When Rb2H2Te (space group C2/c) is calculated with HSE, the unit-cell parameter a is 10.63 Å, the b lattice parameter is 6.026 Å, the lattice constant c is 10.51 Å, the theoretical density is 3.170 g/cm³, the mean NN distance is 2.435 Å and the angle β between the conventional lattice vectors a and c is 110.7 °.
We ran SOGGA on Cu3Sn (space group P6_3/mmc) and found that its DOS near E_F (about ±0.4 eV) is 0.262 states/eV per atom.